Computed values

compound & symmetry & method & remark & result \\
\hline
jeppeite (potassium hexatitanate) & - & r2SCANh & without LO-TO splitting & maximum zone-center phonon frequency (no LO-TO splitting) 938 cm-1 \\
Tc2N & P63/mmc & DFT (PBEsol) & - & enthalpy of formation -0.25 eV/atom \\
SrSn3Se4 & Pm & r2SCAN+rVV10 & - & enthalpy of formation -0.93 eV/atom \\
MgSbF5 & C2/c & DFT (r2SCAN) & - & enthalpy of formation -2.99 eV/atom \\